{"formula": "Cd2MgS4Zn", "sg": "R3m, No. 160", "case": "(11-20)-oriented surface, film 4.0 angstroms in thickness", "xc": "GAM", "electron affinity [eV]": 3.69}
{"formula": "BiSe3Sn", "sg": "P2_1/m, No. 11", "case": "(010)-oriented surface, film 8.1 angstroms in thickness", "xc": "r2SCAN+D3(BJ)+SOC", "electron affinity [eV]": 4.13}
{"formula": "CuKSe", "sg": "P6_3/mmc, No. 194", "case": "(11-20)-oriented surface, film 8.2 angstroms in thickness", "xc": "r2SCAN+rVV10", "electron affinity [eV]": 2.23}
{"formula": "Ga2Al3As3Sb2", "sg": "Imm2", "case": "(100) surface, 8.3 Å film", "xc": "hybrid DFT (HSE06)", "electron affinity [eV]": 3.92}
{"formula": "CrF6InSn", "sg": "P3, No. 143", "case": "atomically thin sheet, 1L", "xc": "r2SCAN+rVV10", "remark": "doubtful", "electron affinity [eV]": 4.91}
{"formula": "Cd3Se4Sn", "sg": "I-42m, No. 121", "case": "(100)-oriented surface, film 6.2 angstroms in thickness", "xc": "DFT-PBEsol", "electron affinity [eV]": 4.93}
{"formula": "As2Ga2InSb", "sg": "Imm2, No. 44", "case": "(100)-oriented surface, film 4.2 angstroms in thickness", "xc": "DFT-PBEsol", "electron affinity [eV]": 3.80}
{"formula": "manganese gallate", "sg": "C2/m, No. 12", "case": "(110)-oriented surface, film 11.5 angstroms in thickness", "xc": "r2SCAN+rVV10", "remark": "not the ground state", "electron affinity [eV]": 3.87}